Crystal  Symmetry  Theory  Result
Ag3In2Sn2  C2/m  r2SCAN meta-GGA  mean Bader basin volume (Ag) 21.1 Å³; mean Bader basin volume (In) 23.3 Å³; mean Bader basin volume (Sn) 26.3 Å³
MgPt4Ge2  P42/mnm  r2SCAN meta-GGA  mean Bader basin volume (Mg) 6.6 Å³; mean Bader basin volume (Pt) 21.1 Å³; mean Bader basin volume (Ge) 13.5 Å³
Li2MgPb  Fm-3m  r2SCAN meta-GGA  mean Bader basin volume (Li) 3.8 Å³; mean Bader basin volume (Mg) 13.1 Å³; mean Bader basin volume (Pb) 56.7 Å³
La2Pt3Al4Ge  P-4m2  r2SCAN meta-GGA  mean Bader basin volume (La) 21.4 Å³; mean Bader basin volume (Pt) 32.9 Å³; mean Bader basin volume (Al) 7.9 Å³; mean Bader basin volume (Ge) 24.2 Å³
PuWC2  Pnma  r2SCAN meta-GGA  mean Bader basin volume (Pu) 16.6 Å³; mean Bader basin volume (W) 12.7 Å³; mean Bader basin volume (C) 11.4 Å³
Zr2Ni5Ir  Pbam  r2SCAN meta-GGA  mean Bader basin volume (Zr) 11.8 Å³; mean Bader basin volume (Ni) 12.8 Å³; mean Bader basin volume (Ir) 18.8 Å³
Laves phase CsBi2  -  r2SCAN+rVV10  mean Bader basin volume (Cs) 36.0 Å³; mean Bader basin volume (Bi) 38.8 Å³
Mg2InGa5  Pbam  r2SCAN meta-GGA  mean Bader basin volume (Mg) 6.6 Å³; mean Bader basin volume (In) 25.3 Å³; mean Bader basin volume (Ga) 22.6 Å³